Simulation summary

| crystal | symmetry | system | theory | result |
|---|---|---|---|---|
| Zr3ON | R-3 | - | r²SCAN | r2SCAN Fermi-surface spread of the superconducting gap Δ_k, including any spin-orbit correction 28 %; clean-limit λ_L (r2SCAN, SOC-corrected where applicable) 85 nm; r2SCAN superconducting coherence length in the clean limit, including any spin-orbit correction 46 nm; λ_ep⟨(ħω)²⟩ in r²SCAN, including any correction for spin–orbit coupling 680 meV²; α²F-weighted log-average phonon energy from r2SCAN, including any correction for SOC 25.7 meV |
| Ti2NbN4 (titanium niobium nitride) | Cmmm, No. 65 | (201)-oriented surface | PBEsol | surface formation energy 1.07 J/m² |
| TaNbO2I4 | P1, No. 1 | - | r2SCAN+D4 | shear modulus 22 GPa; E 54 GPa |
| LiLuTiO4 (lithium lutetium titanium oxide) | Pnma, No. 62 | - | an independent-particle absorption spectrum (r2SCAN, shifted to HSE06's gap) | optical birefringence at λ = 589 nm (provided ħω is below the direct bandgap) 0.129; refractive index n at 589 nm (below the direct band gap) 2.15; theoretical optical absorption edge minus bandgap 0.21 eV; Δn at 589 nm 0.129; n at 589 nm 2.15 |
| (130)-oriented LaTiO2N surface | I212121, No. 24 | terminated at a different atomic plane | r²SCAN | surface formation energy 1.32 J/m² |
| LiCuO2 (lithium copper oxide) | Fd-3m, No. 227 | - | harmonic phonons (r2SCAN+U+rVV10, with PBEsol+U's Born charges) | softest zone-centre optic mode frequency (r²SCAN+U, negative when imaginary) 190 cm^-1; r²SCAN+U mean phonon frequency ⟨ω⟩ 368 cm^-1; highest lattice vibrational frequency from r2SCAN with a Hubbard U correction 573 cm^-1; zero-point energy (r2SCAN+U) 68.4 meV/atom; harmonic C_V per unit volume (298 K, r2SCAN+U+vdW) 3.75 MJ/(m³·K) |
| CsTaO3 (cesium tantalum oxide) | R-3, No. 148 | - | HSE06 | formation energy per atom -2.66 eV per atom |
| Mg6Cr2S9 (magnesium chromium sulfide) | P-31m, No. 162 | - | r²SCAN | formation energy per atom -1.45 eV per atom |